cubic C (100) with a BaMoO₄ (001) overlayer | r2SCAN+rVV10 | minimum atom–atom distance between film and substrate: 1.40 Å
P63/mmc Ti(10-11) on I-42d ZnSnAs2(110) | r2SCAN+rVV10 | minimum atom–atom distance between film and substrate: 2.48 Å | interface dipole: -0.727 eV
Fm-3m Rh(110) on F-43m ZnS(110) | r2SCAN+rVV10 | minimum atom–atom distance between film and substrate: 2.21 Å | interface dipole: -0.380 eV
AlSb (111)B with an In (101) overlayer | r2SCAN+rVV10 | minimum atom–atom distance between film and substrate: 2.78 Å | interface dipole: -0.392 eV
monoclinic Ga₂O₃ (100) with a TaB₂ (10-11) overlayer | r2SCAN+rVV10 | minimum atom–atom distance between film and substrate: 1.48 Å | interface dipole: 0.0741 eV
SiC₂N₄ (110) with a Mg₂Ge (110) overlayer, lattice match 2 | r2SCAN+rVV10 | minimum atom–atom distance between film and substrate: 2.11 Å | interface dipole: 0.0535 eV
LaSeF (0001) with a Pt (111) overlayer | r2SCAN+rVV10 | minimum atom–atom distance between film and substrate: 2.35 Å | interface dipole: 0.448 eV
Fm-3m Pt(110) on F-43m BP(110) | r2SCAN+rVV10 | minimum atom–atom distance between film and substrate: 2.11 Å | interface dipole: -0.0523 eV
hexagonal CdS (0001)A with a ScB₂ (0001) overlayer | r2SCAN+rVV10 | minimum atom–atom distance between film and substrate: 2.46 Å | interface dipole: 0.152 eV
CdZnTe₂ (001) [zincblende (100)] with a Ti (0001) overlayer, lattice match 4 | r2SCAN+rVV10 | minimum atom–atom distance between film and substrate: 2.63 Å | interface dipole: 0.183 eV
ZnSiN₂ (010) with a Ti₃AlC₂ (0001) overlayer | r2SCAN+rVV10 | minimum atom–atom distance between film and substrate: 2.08 Å | interface dipole: 0.690 eV
ZnSiN₂ (010) with a TaN (10-11) (P-62m) overlayer | r2SCAN+rVV10 | minimum atom–atom distance between film and substrate: 1.78 Å | interface dipole: 0.132 eV